## 4H-SiC with a nitrided SiO2 dielectric on its polar faces, Si atom (bonded to 1 H at 1.47 Å, 3 O at 1.71 to 1.75 Å and 1 N at 1.89 Å; bonded to the added H; 2.4 Å into the amorphous SiO2 from the interface at the Si face (0001) of 4H-SiC) at interstitial H (charge -1; 2.1 Å into the amorphous SiO2 from the interface at the Si face (0001) of 4H-SiC) in a stack
HSE06 ΔSCF results
remark: atoms' shifts narrowly missed their lab check; one small model of the interface; the frozen core made Si's shifts 12% too large in test molecules; includes this model's interface dipole
Si 2p BE shift (reference: mean peak position inside defect-free 4H-SiC): 0.23 eV